Simulation summary

hybrid DFT (HSE06) run on Cd2Be2Se3Te (space group C2) finished: computed band gap = 2.45 eV
DFT-PBEsol run on SnScN2 (space group P4/mmm) finished: volume = 12.4 Å³ per atom